DFT results

Q: What does transition-state theory on rev-vdW-DF2//r²SCAN+rVV10 give for the reaction [CH3O3S]* + Mo(CO)6 → [CH3O3S]Mo(CO)5* + CO at a full inhibitor layer of methanesulfonic acid (bound by MeSO3H → CH3SO3* + ½ H2; 5.9 per nm²), less one molecule per cell, on clean (110) facet of Mo (surface cell area 1.54 nm², p = 10 Pa) (remark: not checked against measurements; the reference layer relaxed to a lower form; with estimated vibrations)?
A: The log10 of the net rate per site in s⁻¹, ignoring competing reactions (150 °C) is -12.5, the log10 of the net rate per site in s⁻¹, ignoring competing reactions (250 °C) is -10.8 and the log10 of the net rate per site in s⁻¹, ignoring competing reactions (350 °C) is -9.6.

Task: estimate the DFT-r2SCAN result for polar orthorhombic (space group No. 29) Hf0.5Zr0.5O2 with Al on 6.25% of cation sites, compensating V_O on 1.56% and uncompensated V_O on 3.12% of O sites (no applied stress, Hf15Zr15Al2O61 quasirandom supercell (one configuration), homogeneous reversal via polar-spacer layer interchange) (remark: not checked against measurements; an electronic state is unsure).
Answer: energy of the reversed state relative to the start, with the dopants left in place 48.7 meV per formula unit and spontaneous polarization (half the charge switched along c) 42.8 μC/cm²

Task: estimate the RPBE-D3//r²SCAN+rVV10 result for SiMe3(NHSiMe3) adsorbed on a free sheet of graphene (0.77 intact molecules per nm²) (remark: not checked against measurements).
Answer: adsorption energy (negative if bound) -0.54 eV

Q: What does HSE06 (relaxed in HSE06) give for F on O's site in amorphous In-Ga-Zn oxide (In:Ga:Zn = 2:1:3) (at an O site originally bonded to Zn at 1.88 Å, Zn at 1.92 Å, In at 2.04 Å, Fermi level at the conduction band minimum, against ½F2 and ½O2) (remark: a learned potential made the glass; not checked against measurements; one site in one model)?
A: The formation energy (charge +1) is -1.03 eV.

Q: What does LAK give for tetragonal Mg2Ir5B2As in No. 127 (at the r2SCAN equilibrium geometry)?
A: The ballistic conductance per area (across the (001) plane) is 0.646 ×10¹⁵ S/m², the ballistic conductance per area (across the (100) plane) is 0.294 ×10¹⁵ S/m², the ballistic conductance per area (across the (110) plane) is 0.292 ×10¹⁵ S/m², the ballistic conductance per area (across the (101) plane) is 0.620 ×10¹⁵ S/m² and the ballistic conductance per area (across the (111) plane) is 0.599 ×10¹⁵ S/m².

Q: What does DFT-r2SCAN give for an O atom (bonded to 1 In and 2 Ga; 1.86 Å from the defect) at an O vacancy holding two H (charge +2; as one H on metal and a hydroxyl; the missing O was bonded to 1 In and 2 Ga; nearest metals Ga at 1.6 Å, Ga at 2.0 Å, In at 2.6 Å, Ga at 3.2 Å and Ga at 3.3 Å) in amorphous In-Ga-Zn oxide (In:Ga:Zn = 1:4:1) (remark: such values missed their lab check; a learned potential made the glass)?
A: The quadrupole coupling C_Q of ¹⁷O is 4.96 MHz and the field-gradient asymmetry η is 0.13.

Task: estimate the r²SCAN+rVV10 result for arsenic-substituted Al0.67Sc0.33N in the wurtzite structure at an anion-site concentration of 4.17% (relaxed lattice parameters and positions (zero stress), one Al32Sc16N46As2 SQS, no configurational averaging) (remark: this method missed its lab check).
Answer: electromechanical coupling kt² 13.1 %

Task: estimate the PBEsol on HSE06 geometries result for a V_Ga center in GaP (charge -1, spin 1, about C3v symmetry, nucleus: Ga with 4 P at 2.33 to 2.39 Å, 4.44 Å from the atom with the most spin, mean of 3 alike).
Answer: net spin on the atom (in its Voronoi cell) 0.006 electrons

Q: What does r²SCAN on r²SCAN+rVV10 geometries give for intact adsorbed aniline on uncovered (0001) face of cobalt (coverage 1.19 × 10¹⁴ cm⁻²)?
A: The work function with the adsorbate is 3.17 eV.

Task: estimate the RPBE result for the bcc W(110) / 12.3 C atoms per nm² / bcc W(110) junction (listed from the bottom up, close-packed rows parallel) (remark: the same calculation in r2SCAN missed its lab check; an idealized interface; the parted faces rebuild).
Answer: work of separation (at the weakest cut) 4.38 J/m²

Task: estimate the r²SCAN + a Boltzmann size-effect model result for Ru (monocrystalline with (0001) top facet, current flow in the plane of that facet and normal to [11-20], zero surface specularity).
Answer: thin-film resistivity at 295 K (5 nm thick) 10.6 μΩ cm, thin-film resistivity at 295 K (10 nm thick) 8.93 μΩ cm and thin-film resistivity at 295 K (20 nm thick) 7.97 μΩ cm

Q: What does DFT-PBEsol give for a Cd_Mo center in C11b MoSi2 (remark: not checked against measurements)?
A: The lowest principal value of the elastic dipole (positive if it expands the crystal) is 7.9 eV, the middle principal value of the elastic dipole (positive if it expands the crystal) is 14.0 eV and the highest principal value of the elastic dipole (positive if it expands the crystal) is 14.0 eV.

Q: What does RPBE + Boltzmann transport give for tetragonal Ta2Si in No. 140 (remark: the same calculation in r2SCAN missed its lab check)?
A: The phonon-limited resistivity at 673 K (along a) is 113 μΩ cm, the phonon-limited resistivity at 673 K (along c) is 70.3 μΩ cm and the phonon-limited resistivity at 673 K (averaged over directions) is 94.0 μΩ cm.

Task: estimate the DFT-r2SCAN result for an O atom (bonded to 2 Ga and 1 Zn; 3.49 Å from the defect) at an O vacancy (charge 0; the missing O was bonded to 3 In and 1 Ga; nearest metals In at 1.5 Å, In at 2.1 Å, In at 2.4 Å, Ga at 2.8 Å and In at 3.7 Å) in a-InGaZnO4 obtained at a quenching rate of 270 K ps⁻¹ (remark: not checked against measurements; a learned potential made the glass; with the core hole its sign may differ).
Answer: initial-state O 1s binding-energy shift (relative to its element's mean in the defect-free film) 0.19 eV and initial-state O 1s binding-energy shift (relative to the same atom without the defect) -0.39 eV

Task: estimate the ωB97X-D3(BJ) result for the transition state of the gas-phase oxidative addition Ru(C2H5)Cp(CO) + Si2H6 → Ru(C2H5)(SiH3)2Cp(CO) (on the singlet potential energy surface).
Answer: magnitude of the imaginary frequency 500 cm-1 and total Hirshfeld charge on the first reactant's atoms 0.08 e

Task: estimate the transition-state theory on rev-vdW-DF2 on r²SCAN+rVV10 geometries result for one H2 molecule in a-TiSi2O6 (remark: not checked against measurements; a learned potential made the glass; uncertain by an order of magnitude or more; a real film may be far more permeable).
Answer: log10 of the permeability in mol/(m s Pa) (dilute gas, 25 °C, median over 5 cells) -21.9, log10 of the permeability in mol/(m s Pa) (dilute gas, 200 °C, median over 5 cells) -18.6, log10 of the permeability in mol/(m s Pa) (dilute gas, 400 °C, median over 5 cells) -16.9 and log10 of the permeability in mol/(m s Pa) (dilute gas, 900 °C, median over 5 cells) -15.1

Q: What does DD-PBE0 on HSE06 geometries give for a V_N-H_i pair in beta-Si3N4 (charge -3, spin 1/2, on the N site with 3 Si at a mean 1.74 Å, about Cs symmetry, nucleus: Si with 1 H at 1.57 Å, 3 N at 1.96 to 2.06 Å and 2 Si at 2.38 Å, with the most spin)?
A: The net spin on the atom (in its Voronoi cell) is 0.198 electrons.

Q: What does PBEsol on HSE06 geometries give for La on Hf's site next to interstitial H in monoclinic HfO2 in P21/c (charge +1, spin 1/2, about C1 symmetry, nucleus: Hf with 7 O at 2.03 to 2.23 Å, 3.1 Å from the atom with the most spin)?
A: The net spin on the atom (in its Voronoi cell) is -0.003 electrons.

Task: estimate the scalar-relativistic r²SCAN result for a single gas-phase pair of neutral Mn and Pt atoms (lowest unrestricted SCF solution located).
Answer: net number of unpaired spins (0.7 Å apart) 3, net number of unpaired spins (0.8 Å apart) 3, net number of unpaired spins (0.9 Å apart) 3, net number of unpaired spins (1 Å apart) 3, net number of unpaired spins (1.1 Å apart) 3 and net number of unpaired spins (1.2 Å apart) 1

Task: estimate the PBE0-D3(BJ)//ωB97X-D3(BJ) result for the reactant complex (RC) for the ligand-exchange reaction ZrF4 + AlH(CH3)2 → ZrHF3 + Al(CH3)2F in the gas phase (spin singlet) (remark: not checked against measurements).
Answer: enthalpy at 298 K relative to the separated reactants -81.5 kJ/mol

Q: What does B2GP-PLYP-D3(BJ)//ωB97X-D3(BJ) give for the gas-phase dissociative electron attachment e⁻ + VCl3(OEt) → VCl2(OEt)⁻ + Cl (remark: not checked against measurements)?
A: The thermochemical threshold energy at 0 K is 1.43 eV.

Q: What does DFT-HSE06 give for a Si atom (bonded to 3 Si at 2.22 to 2.30 Å; 0.0 Å from the defect's centre; 2.6 Å into the Si from the interface) at a Si dangling bond (backed by three Si, a centre of the Pb family) (charge +1; 2.6 Å into the Si from the interface) in a stack of Si(110)–SiO2 interface model 2 (remark: one small model of the interface)?
A: The intrinsic-atomic-orbital (IAO) charge of Si (ground state) is 0.23 e.

Q: What does r²SCAN+rVV10 give for one HF molecule in SiBCN (amorphous, 8 at% H, model formula Si28B24N54C8H10) (guest stationary in the most stable position of one cell, its centre 2.51 Å from the nearest atom of the empty glass, nearest guest–host pair H–N at 1.53 Å) (remark: the glass is a bond-switching model; for the intact gas, which may also react with the glass)?
A: The Bader charge of the molecule is -0.11 e, the bond length in the molecule is 1.008 Å, the largest displacement of an atom of the glass is 0.10 Å and the strain energy of the glass is 0.09 eV.

Q: What does transition-state theory on rev-vdW-DF2//r²SCAN+rVV10 give for the reaction C2H4(g) → C2H4* (addition to dangling bonds; one C atom bonds to each site) at an atom of a step's edge and a top atom bonded to it (bare Si and bare C) on otherwise hydrogen-terminated 4H-SiC(000-1) surface with steps one bilayer high (2.62 nm² supercell) (remark: r2SCAN+rVV10 missed its lab check on barriers)?
A: The log10 of the rate of crossing the barrier in s⁻¹ (from the gas at 1 Torr, per free site, 1100 °C) is 2.4, the log10 of the rate of crossing the barrier in s⁻¹ (from the gas at 1 Torr, per free site, 1350 °C) is 2.5 and the log10 of the rate of crossing the barrier in s⁻¹ (from the gas at 1 Torr, per free site, 1600 °C) is 2.5.

Task: estimate the DFT-PBEsol result for pseudomorphic Pt/Al(110) (remark: the same calculation in r2SCAN+rVV10 missed its lab check on wetting; the first layer mixes with or tears the substrate; a layer relaxed to another structure in this method; a form with a torn or sheared substrate is lower; includes a change of the substrate itself).
Answer: energy per atom to add monolayer 3 from the unstrained bulk metal -0.05 eV

Task: estimate the r²SCAN-D4//ωB97X-D3(BJ) result for the gas-phase dissociative ionization e⁻ + Co(CO)2(NO)(CNMe) → Co(CO)(NO)(CNMe)⁺ + CO + 2 e⁻ (CNMe: methyl isocyanide) (remark: not checked against measurements).
Answer: thermochemical threshold energy at 0 K 8.92 eV

Q: What does RPBE give for the Σ3(77-2)/(1 1 10)[1-10] asymmetric tilt boundary of body-centered cubic niobium (remark: the same calculation in r2SCAN missed its lab check)?
A: The grain boundary energy is 0.867 J/m².

Q: What does DFT-r2SCAN give for O_i diffusion in tetragonal Ru2Al3 in No. 139 ((001) in-plane diffusion, highest-lying saddle configuration, oxygen neighboured by 4 Al and 2 Ru)?
A: The vibrational energy ħω of O in the fixed host (lower of two modes across the path) is 40 meV and the vibrational energy ħω of O in the fixed host (higher of two modes across the path) is 75 meV.

Q: What does r²SCAN+rVV10 give for SiH3(NiPr2) on fully dehydroxylated α-quartz SiO2(0001), closed by siloxane bridges (0.70 intact molecules per nm²)?
A: The net Bader charge on the adsorbate is 0.02 e and the vacuum level shift on adsorption is 0.32 eV.

Task: estimate the r²SCAN+rVV10 result for a C atom (in C5H5Mg; bonded to H, 2 C and Mg; one of 5 alike) of the adsorbed product of the step O-H* + MgCp2 → O-Mg(C5H5)* + CpH on hydroxylated α-Al2O3 (0001) facet with bridge-bonded OH at a surface concentration of 15.3/nm² (coverage 0.73 × 10¹⁴ cm⁻²) (remark: the product may have lower forms).
Answer: bond length C-H 1.08 Å, bond length C-C 1.41 Å, bond length C-Mg 2.45 Å and height above the adsorbate-free surface's top heavy atom 3.2 Å

Q: What does rev-vdW-DF2 give for the reaction BC* → B* + C* on Al-terminated θ-CuAl2(001) (remark: not checked against measurements)?
A: The reaction energy (each species adsorbed separately) is 0.59 eV.

Q: What does PBEsol on HSE06 geometries give for a Ta_Si center in Si (charge 0, spin 1/2, about D2d symmetry, nucleus: Si with 4 Si at 2.35 to 2.36 Å, 3.88 Å from the atom with the most spin, mean of 4 alike) (remark: the isotropic part lacks core polarization)?
A: The isotropic ²⁹Si hyperfine coupling a is -0.49 MHz and the axial ²⁹Si hyperfine coupling b (A∥ = a + 2b) is 0.21 MHz.